{"formula": "MgBe3Se4", "sg": "P-43m", "case": "+3% (001) biaxial strain", "xc": "HSE06", "atomic volume [Å³ per atom]": 19.8}
{"formula": "Ta2NbIr3Ga3", "sg": "Amm2", "case": "on the lattice of Ta2NbIr3Al3", "xc": "TM", "electronic DOS in a window of about ±0.2 eV centered on the Fermi energy [states/eV per atom]": 0.378}
{"formula": "CaSnC2O6", "sg": "R-3", "case": "+1.5% biaxial strain in the (0001) plane", "xc": "HSE06", "(0001) out-of-plane strain [%]": -2.219}
{"formula": "Hf3Zr2MnGaSb2", "sg": "Amm2", "case": "spins antiparallel between neighbouring (001) planes", "xc": "HSE03", "electronic DOS in a window of about ±0.4 eV centered on the Fermi energy [states/eV per atom]": 0.402, "maximum atom-resolved spin moment [μ_B]": 4.462, "energy difference ΔE with respect to the ferromagnetically initialised state [meV per Mn atom]": -7.51}